Computed values

| Crystal | Symmetry | Theory | Result |
|---|---|---|---|
| Sc12Co5Sb | Immm | r2SCAN | magnetisation 0.007 T; spin polarisation at Fermi level -1 % |
| TaNi15Ge4 | P4/mmm | r2SCAN | states at the Fermi level per eV per atom of its element (Ta 5d) 0.079; states at the Fermi level per eV per atom of its element (Ni 3d) 0.22; states at the Fermi level per eV per atom of its element (Ge 4s) 0.002; states at the Fermi level per eV per atom of its element (Ge 4p) 0.14 |
| La2IBr2 | C2/m | r2SCAN+rVV10 | volume 33.2 Å³/atom |
| Fe3NiN | Pm-3m | r2SCAN | electrons per atom (filled shells, Fe 3d) 6.6; band centre from the Fermi level (filled shells, Fe 3d) -3.13 eV; electrons per atom (filled shells, Ni 3d) 8.8; band centre from the Fermi level (filled shells, Ni 3d) -2.08 eV; electrons per atom (filled shells, N 2p) 4.4; band centre from the Fermi level (filled shells, N 2p) -7.01 eV |